Calculated properties

## hexagonal La-Rh compound LaRh3 in P63/mmc, no. 194
DFT-r2SCAN results
colour CIELAB (L*): 84
colour CIELAB (a*): 1
colour CIELAB (b*): 6
colour CIELAB (C*): 6

## tetragonal strontium gold zinc germanide SrAuZn2Ge in I4mm, no. 107
DFT-r2SCAN results
colour CIELAB (L*): 77
colour CIELAB (a*): -2
colour CIELAB (b*): -5
colour CIELAB (C*): 6